DFT results

We ran LDA on ordered Hf0.5Ti0.5C [P4/mmm, #123] and found that its average DOS within approximately ±0.2 eV of the Fermi level is 0.153 states/eV per atom and its average v_F is 5.139 10⁵ m/s.
When the (010) face of Ta-W-Mo compound TaWMo [Fmm2, #42] (6.9 Å thick) is calculated with PBE, the average DOS within approximately ±0.2 eV of the Fermi level is 0.983 states/eV per atom.